When mobile holes (h⁺) in HfZrGe2O8 (I-4m2) is calculated with r2SCAN + spin-orbit coupling, the Seebeck coefficient at 900 K (doping 1e+18 per cm³) is 858 μV/K, the Seebeck coefficient at 900 K (doping 1e+19 per cm³) is 660 μV/K, the Seebeck coefficient at 900 K (doping 1e+20 per cm³) is 462 μV/K and the Seebeck coefficient at 900 K (doping 1e+21 per cm³) is 266 μV/K.

We ran r2SCAN + spin-orbit coupling on negative charge carriers (e⁻) in CaC2-type SrC2 and found that its Seebeck coefficient at 900 K (doping 1e+18 per cm³) is -620 μV/K, its Seebeck coefficient at 900 K (doping 1e+19 per cm³) is -423 μV/K, its Seebeck coefficient at 900 K (doping 1e+20 per cm³) is -230 μV/K and its Seebeck coefficient at 900 K (doping 1e+21 per cm³) is -78 μV/K.

When mobile holes (h⁺) in Cd2As3I (C2/c) is calculated with r2SCAN + spin-orbit coupling (remark: The undoped crystal's own electrons and holes change the coefficient by 10 μV/K or more up to 10¹⁸ per cm³ at 900 K, and the second set's often at heavier doping and lower temperature too. Those values hang on the gap, and on giving electrons and holes the same relaxation time. r2SCAN usually makes a gap too narrow. HSE06 gives these bands a gap of 1.44 eV), the Seebeck coefficient at 900 K (doping 1e+18 per cm³) is 663 μV/K, the Seebeck coefficient at 900 K (doping 1e+19 per cm³) is 515 μV/K, the Seebeck coefficient at 900 K (doping 1e+20 per cm³) is 321 μV/K and the Seebeck coefficient at 900 K (doping 1e+21 per cm³) is 140 μV/K.

When electrons in ScAlTeO6 (P-31c) is calculated with HSE06 + spin-orbit coupling, the Seebeck coefficient at 900 K (doping 1e+18 per cm³) is -754 μV/K, the Seebeck coefficient at 900 K (doping 1e+19 per cm³) is -556 μV/K, the Seebeck coefficient at 900 K (doping 1e+20 per cm³) is -359 μV/K and the Seebeck coefficient at 900 K (doping 1e+21 per cm³) is -172 μV/K.

We ran HSE06 + spin-orbit coupling on mobile holes (h⁺) in ZnTa2O6 (Imm2) and found that its Seebeck coefficient at 900 K (doping 1e+18 per cm³) is 776 μV/K, its Seebeck coefficient at 900 K (doping 1e+19 per cm³) is 578 μV/K, its Seebeck coefficient at 900 K (doping 1e+20 per cm³) is 381 μV/K and its Seebeck coefficient at 900 K (doping 1e+21 per cm³) is 190 μV/K.

We ran HSE06 + spin-orbit coupling on mobile holes (h⁺) in Sr6YAl(BO3)6 (R-3) (remark: The holes are so heavy that they may hop rather than move in bands, which the calculation assumes) and found that its Seebeck coefficient at 900 K (doping 1e+18 per cm³) is 870 μV/K, its Seebeck coefficient at 900 K (doping 1e+19 per cm³) is 672 μV/K, its Seebeck coefficient at 900 K (doping 1e+20 per cm³) is 473 μV/K and its Seebeck coefficient at 900 K (doping 1e+21 per cm³) is 274 μV/K.

When mobile holes (h⁺) in CaZrGe2O7 (C2) is calculated with r2SCAN + spin-orbit coupling, the Seebeck coefficient at 900 K (doping 1e+18 per cm³) is 828 μV/K, the Seebeck coefficient at 900 K (doping 1e+19 per cm³) is 630 μV/K, the Seebeck coefficient at 900 K (doping 1e+20 per cm³) is 432 μV/K and the Seebeck coefficient at 900 K (doping 1e+21 per cm³) is 236 μV/K.

When mobile holes (h⁺) in Zn2InTaN4 (Pmn21) is calculated with HSE06 + spin-orbit coupling, the Seebeck coefficient at 900 K (doping 1e+18 per cm³) is 728 μV/K, the Seebeck coefficient at 900 K (doping 1e+19 per cm³) is 530 μV/K, the Seebeck coefficient at 900 K (doping 1e+20 per cm³) is 336 μV/K and the Seebeck coefficient at 900 K (doping 1e+21 per cm³) is 167 μV/K.

We ran r2SCAN + spin-orbit coupling on negative charge carriers (e⁻) in anatase-type TaON and found that its Seebeck coefficient at 900 K (doping 1e+18 per cm³) is -568 μV/K, its Seebeck coefficient at 900 K (doping 1e+19 per cm³) is -370 μV/K and its Seebeck coefficient at 900 K (doping 1e+20 per cm³) is -183 μV/K.

We ran HSE06 + spin-orbit coupling on mobile holes (h⁺) in Sc4Ti3O12 (P1) and found that its Seebeck coefficient at 900 K (doping 1e+18 per cm³) is 825 μV/K, its Seebeck coefficient at 900 K (doping 1e+19 per cm³) is 626 μV/K, its Seebeck coefficient at 900 K (doping 1e+20 per cm³) is 428 μV/K and its Seebeck coefficient at 900 K (doping 1e+21 per cm³) is 230 μV/K.

We ran r2SCAN + spin-orbit coupling on negative charge carriers (e⁻) in BaZnOTe (P63mc) and found that its Seebeck coefficient at 900 K (doping 1e+18 per cm³) is -616 μV/K, its Seebeck coefficient at 900 K (doping 1e+19 per cm³) is -421 μV/K, its Seebeck coefficient at 900 K (doping 1e+20 per cm³) is -246 μV/K and its Seebeck coefficient at 900 K (doping 1e+21 per cm³) is -100 μV/K.

We ran r2SCAN + spin-orbit coupling on negative charge carriers (e⁻) in BaCu2SnS4 (C2) and found that its Seebeck coefficient at 900 K (doping 1e+18 per cm³) is -513 μV/K, its Seebeck coefficient at 900 K (doping 1e+19 per cm³) is -320 μV/K, its Seebeck coefficient at 900 K (doping 1e+20 per cm³) is -148 μV/K and its Seebeck coefficient at 900 K (doping 1e+21 per cm³) is -55 μV/K.

When mobile holes (h⁺) in BiAlS3 (P21/c) is calculated with HSE06 + spin-orbit coupling, the Seebeck coefficient at 900 K (doping 1e+18 per cm³) is 768 μV/K, the Seebeck coefficient at 900 K (doping 1e+19 per cm³) is 569 μV/K, the Seebeck coefficient at 900 K (doping 1e+20 per cm³) is 372 μV/K and the Seebeck coefficient at 900 K (doping 1e+21 per cm³) is 184 μV/K.

We ran r2SCAN + spin-orbit coupling on negative charge carriers (e⁻) in Ag2CuAsO4 (P1) (remark: The undoped crystal's own electrons and holes change the coefficient by 10 μV/K or more up to 10¹⁸ per cm³ at 300 K, up to 10¹⁹ at 600 K and up to 10²⁰ at 900 K, and the second set's often at heavier doping and lower temperature too. Those values hang on the gap, and on giving electrons and holes the same relaxation time. r2SCAN usually makes a gap too narrow. HSE06 gives these bands a gap of 1.07 eV) and found that its Seebeck coefficient at 900 K (doping 1e+18 per cm³) is -183 μV/K, its Seebeck coefficient at 900 K (doping 1e+19 per cm³) is -189 μV/K, its Seebeck coefficient at 900 K (doping 1e+20 per cm³) is -202 μV/K and its Seebeck coefficient at 900 K (doping 1e+21 per cm³) is -73 μV/K.

When negative charge carriers (e⁻) in cubic antiperovskite Mg3AsN is calculated with HSE06 + spin-orbit coupling, the Seebeck coefficient at 900 K (doping 1e+18 per cm³) is -645 μV/K, the Seebeck coefficient at 900 K (doping 1e+19 per cm³) is -448 μV/K, the Seebeck coefficient at 900 K (doping 1e+20 per cm³) is -255 μV/K and the Seebeck coefficient at 900 K (doping 1e+21 per cm³) is -97 μV/K.

We ran r2SCAN + spin-orbit coupling on negative charge carriers (e⁻) in WMoO6 (Amm2) and found that its Seebeck coefficient at 900 K (doping 1e+18 per cm³) is -704 μV/K, its Seebeck coefficient at 900 K (doping 1e+19 per cm³) is -506 μV/K, its Seebeck coefficient at 900 K (doping 1e+20 per cm³) is -310 μV/K and its Seebeck coefficient at 900 K (doping 1e+21 per cm³) is -124 μV/K.